When the ZrHf3YCa2LiO12 (100) surface (P41, No. 76) is calculated with r2SCAN, the IP is 4.7 eV. We ran r2SCAN on the Al2Sr2SiO7 (201) surface (P-421m, No. 113) and found that its IP is 6.0 eV. We ran r2SCAN on the Ta5N9H2 (001) surface (C2/m, No. 12) and found that its IP is 5.1 eV.